the study of a defect (r²SCAN, against HSE06's band edges) predicts that As on Se's site in sulvanite-type Cu3TaSe4 (P-43m) has a defect formation enthalpy at mid-gap E_F under the growth conditions most favourable to the defect of 0.63 eV.
r²SCAN+rVV10 predicts that Be4CdTe5 (Pmn21) has an enthalpy of formation of -0.44 eV per atom.
r²SCAN+D4 predicts that H2Si2O3 (hydrogen silsesquioxane) (R3m) has an enthalpy of formation of -1.91 eV per atom.
DFT (r2SCAN) gives Cs8Hf2Zr2Ti11GeO35Te (P1) an enthalpy of formation of -3.03 eV per atom.